Computed values

Calculations on an O atom (bonded to 1 In and 2 Zn; 3.98 Å from the defect) at an O vacancy (charge +2; the missing O was bonded to 1 In and 2 Zn; nearest metals Zn at 2.0 Å, In at 2.1 Å, Zn at 2.4 Å, Zn at 3.4 Å and Zn at 3.4 Å) in non-crystalline In-Zn oxide of metal composition In:Zn = 1:1 with LAK on r2SCAN geometries (remark: such values missed their lab check; a learned potential made the glass; includes a lasting rearrangement of the glass) yield a quadrupole coupling C_Q of ¹⁷O of 5.04 MHz.

With rev-vdW-DF2, we obtain for a single Zr-for-Nb substitution 3.3 Å under the terminating Si plane of NbSi2(10-12) a height of Zr above the clean surface's top atoms of -3.10 Å, a displacement of Zr from the lattice site of 0.18 Å, a distance from Zr to the nearest Si of 2.67 Å, a distance from Zr to the nearest Nb of 3.15 Å, a Bader charge of Zr of 1.23 e and a largest displacement of a host atom of 0.75 Å.

With ωB97M-V/SMD//B3LYP-D4 with no outer waters, we obtain for aqueous [Mo(C2H5O7P2)(OH)(H2O)3]⁻ (octahedral, quartet, ligand bound by 2 phosphoryl O, protonated at alcohol O and phosphoryl O; ligand, in any protonation state: 1-hydroxyethane-1,1-diphosphonate) a HOMO energy of -7.963 eV, a LUMO energy (may be a diffuse state) of 0.604 eV, a continuum solvation energy of -529.2 kJ/mol and a dipole moment (about the center of mass) of 30.40 D.

With TASK on r2SCAN geometries, we obtain for InGaZnO4 (R3m) with W on 6.25% of the Zn sites (7.7×10²⁰ cm⁻³) (crystal with Ga and Zn in separate layers, periodic array of neutral dopants, at the undoped r2SCAN lattice, site symmetry 3m, no spin-orbit coupling) (remark: not checked against measurements) a magnetic moment per dopant of 2.08 μB, a magnetic moment on W of 1.64 μB and a magnetic moment on W's neighbors of 0.02 μB.

With DD-PBE0 on HSE06 geometries, we obtain for a fluorine–lithium defect pair (F_O–Li_Ga) in monoclinic gallium oxide (charge 0, spin 1/2, on the Ga site with 4 O at a mean 1.84 Å and the O site with 3 Ga at a mean 1.91 Å, about C1 symmetry, nucleus: O with 3 Ga at 1.85 to 1.99 Å, 2.54 Å from the atom with the most spin) an isotropic ¹⁷O hyperfine coupling a of -29.1 MHz, an axial ¹⁷O hyperfine coupling b (A∥ = a + 2b) of -19.7 MHz, a quadrupole coupling eQVzz/h of ¹⁷O of 3.79 MHz and a net spin on the atom (in its Voronoi cell) of 0.110 electrons.

With optB88-vdW on rev-vdW-DF2 geometries, we obtain for an ordered monolayer of the thiol C18H38S (R-SH → RS* + ½ H2, R = octadecyl) on bare Co(0001) surface (Γ = 3.81 molecules nm⁻², 1/cell) (remark: not checked against measurements) a reaction energy per molecule (from the uncoated surface and the gas, negative if favourable) of -3.70 eV.

Calculations on a silver-for-hafnium substitution in ordered Hf0.5Zr0.5O2 [#7] (polar orthorhombic phase, Hf and Zr in alternate (001) planes, charge -2, spin 1/2, about C1 symmetry, nucleus: O with 1 Hf at 2.12 Å, 2 Zr at 2.14 to 2.21 Å and 1 Ag at 2.28 Å, 2.28 Å from the atom with the most spin) with r2SCAN on HSE06 geometries yield a quadrupole coupling eQVzz/h of ¹⁷O of -0.97 MHz and a net spin on the atom (in its Voronoi cell) of 0.100 electrons.

With ωB97M-V//ωB97X-D3(BJ), we obtain for the gas-phase dissociative electron attachment e⁻ + MgCp(OSiMe3) → Mg(OSiMe3) + Cp⁻ (remark: not checked against measurements) a thermochemical threshold energy at 0 K of 1.83 eV.